DFT results

Within TM, RuCu (space group P4/nmm) (remark: doubtful: the cell isn't fully relaxed) is found to have a calculated energy band gap of 0.00 eV. Ti2Pt2GeSi (space group P-4m2) (+2.4% biaxial strain in the (001) plane, other dimensions held) was studied in SevenNet-l3i5 (machine-learned potential), where its strain energy per atom equals 18.34 meV atom⁻¹ and its mean in-plane stress (negative in compression) equals 6.526 GPa. Within PBEsol+D3(BJ), NaCl2 (space group I4/mmm) is found to have an enthalpy of formation of -1.48 eV/atom. In the lab, unstrained SeZn (cubic, F-43m) shows a band gap of 2.8 eV. Within SOGGA, SeZn (+3% uniaxial strain along [001], other dimensions held) is found to have a calculated lowest direct bandgap of 1.129 eV. Within DFT-r2SCAN, CdSb₂ (space group I4₁22, no. 98) (-1.5% biaxial strain in the (110) plane) is found to have a strain energy per atom of 3.743 meV atom⁻¹ and a mean in-plane stress (negative in compression) of -1.285 GPa. Within DFT-PBEsol, AuSb₂Sn (space group Cmmm, no. 65) is found to have a maximum first-shell Au–neighbour separation r_max of 2.941 Å. Within DFT-PBEsol, La2Au (space group Pnnm) (on the lattice of La2Ir) is found to have a calculated energy band gap of 0.00 eV. Within SCAN, Lu3GaN (space group Pm-3m) is found to have a D(E) averaged from about 0.2 eV below to about 0.2 eV above E_F of 0.343 states/eV per atom.